First-principles data

We ran GGA-PBE on Ta₂O₅ (Cmmm) (biaxially strained by +1% in the (100) plane) (remark: doubtful) and found that its electron effective mass m* is 0.42 mₑ.